First-principles data

compound & space group & case & functional & electron affinity (EA) [eV] \\
\hline
Cd2SnGeAs4 & I-4, #82 & (100) surface plane, slab thickness = 9.0 Å & r2SCAN & 4.25 \\
ordered GeS0.25Se0.75 & - & substitutional tellurium on the selenium site (Te_Se) (site 1 of 2) in a sheet, x_Te = 8.33% & HLE17 & 4.13 \\
In2GaAlSe6 & C2/c, #15 & (110) surface plane, slab thickness = 8.7 Å & r2SCAN+rVV10 & 4.40 \\
Sc2S3 & - & ultrathin sheet & TPSS & 4.98 \\
HfVO4 & P2_1/c, #14 & (001) surface plane, slab thickness = 9.7 Å & r2SCAN & 5.16 \\
Cd3Zn3S4Se2 & C2 & (100) surface, 6.0 Å film & EV93 & 3.29 \\
CsHg2GaTe4 & I222, #23 & (001) surface plane, slab thickness = 4.7 Å & HSEsol & 2.91 \\
BeCu2I4 & I-42m, #121 & (101) surface plane, slab thickness = 10.5 Å & WC & 2.86 \\
MnS2 & - & sheet & HSE06 & 5.33 \\
Cd3Hg2STe4 & R3m, #160 & (11-20) surface plane, slab thickness = 6.8 Å & HSE06 & 3.75 \\
CsNa2TaS4 & I-42m, #121 & (100) surface plane, slab thickness = 10.8 Å & PBEsol & 3.49 \\
InSb3S2Te4 & P1, #1 & ultrathin sheet, number of layers: 2 & optB86b-vdW & 5.10 \\